| compound | symmetry | method | remark | result |
|---|---|---|---|---|
| InAl4P2As3 | R3m | DFT-PBEsol | doubtful | c-axis lattice thermal conductivity at 300 K 8.192 W/mK |
| LiIn3As2Te2 | P-4m2 | TASK | - | directionally averaged hole effective mass (harmonic mean) 0.295 m0 |
| HfNb2Mo intermetallic | Immm | PBEsol+DMFT | - | largest long-lived d-shell local moment in the paramagnetic state 0.127 Bohr magnetons; largest equal-time local magnetic moment of any d shell 1.742 Bohr magnetons; mass enhancement m*/m 1.095 |
| LuScV2O8 | I-4m2 | HISS | - | calculated band-gap energy 5.2 eV |